Simulation summary

bond-breaking step AlH(CH$_{3}$)I* → AlHI* + CH$_{3}$* on the Al/Cu-terminated (101) slab of θ-CuAl$_{2}$ by rev-vdW-DF2 (remark: this method missed its lab check) → activation barrier from the adsorbed reactant 0.67 eV, energy of the transition state relative to the gas-phase reactant -0.98 eV